Computed values

V<sub>2</sub>Ta<sub>3</sub>C<sub>5</sub> (space group C2/m, no. 12) | PET-OMAD-S (machine-learned potential) | incompressibility: 278 GPa
Mn3FePt2Al6 (space group I4mm) | PET-OMat-S (machine-learned potential) | incompressibility: 148 GPa
Ti2Ni3Si4 (space group Cmce) | PBEsol | incompressibility: 191 GPa
Ir<sub>2</sub>TiScLa (space group I-4m2, no. 119) | PBEsol | incompressibility: 130 GPa
Ga<sub>3</sub>InAs<sub>4</sub> (space group Pm-3m, no. 221) | r²SCAN | incompressibility: 80 GPa
Ag4CuIn (space group P3m1) | PBEsol | incompressibility: 106 GPa
orthorhombic PtSi (space group Pnma) | PBEsol | incompressibility: 196 GPa
KRbSe<sub>5</sub> (space group Cm, no. 8) | PBEsol | incompressibility: 20 GPa